First-principles data

Crystal & Case & Functional & Result \\
\hline
the intermediate in the aqueous cleavage of the Si-Si bond of Si(OH)2-Si on an edge of a ten-atom cage cut from silicon and capped with H, as on a (100) face (a cluster model of silicon) by acid hydrolysis with H3O⁺ & 3 further explicit waters, etchant at 1 mol/L, direct path with no adduct; at this point: with the bond broken and a new group on the center & ωB97M-V/SMD//B3LYP-D4 & partial charge on the central Si from IAO population analysis 1.57 e; IAO charge q(Si) of the leaving atom -0.39 e \\
third transition state (TS3) on the pathway in which HF₂⁻ attacks Si(GeH₃)(OH)F-GeH₃ (a cluster representing SiGe) in water and cleaves its Si–Ge bond & 3 further explicit waters, etchant at 1 mol/L, associative path; at this point: H transfer & ωB97M-V/SMD//B3LYP-D4 & partial charge on the central Si from IAO population analysis 1.62 e; IAO charge q(Ge) of the leaving atom -0.14 e \\
third transition state in the aqueous cleavage of the Si-Si bond of Si(OH)3-Si(SiH3)(GeH3)2 (a cluster model of SiGe) by F⁻ & 3 further explicit waters, etchant at 1 mol/L, associative path; at this point: H transfer & ωB97M-V/SMD//B3LYP-D4 & partial charge on the central Si from IAO population analysis 1.95 e; IAO charge q(Si) of the leaving atom -0.23 e \\
second transition state in the aqueous cleavage of the Si-Si bond of SiH2-Si on an edge of a ten-atom cage cut from silicon and capped with H, as on a (100) face (a cluster model of silicon) by water (helped by NH3) & 3 further explicit waters, etchant at 1 mol/L, direct path with no adduct; at this point: H transfer & ωB97M-V/SMD//B3LYP-D4 & partial charge on the central Si from IAO population analysis 0.87 e; IAO charge q(Si) of the leaving atom -0.18 e \\